Calculated properties

With r2SCAN+rVV10, we obtain for the reaction N2H4 → NHNH2* + H* (dissociative adsorption) on clean AlN(10$\bar{1}$0) (A = 0.93 nm² per surface cell) a length of the newly formed H-N bond in the product of 1.02 Å and a length of the newly formed N-Al bond in the product of 1.91 Å.